Task: estimate the RPBE//r2SCAN+rVV10 result for the removal of one surface atom as TiCl4(g) on initially bare tetragonal SrTiO3(001), SrO-ended, after replacing 7.4 O per nm² by 2 Cl each (1.21 nm² cell) (remark: not checked against measurements; a rebuilt layer, which a real surface needn't reach; an upper bound).
Answer: ΔE_removal at the most favorable site found, with any ligands drawn from the surface 2.78 eV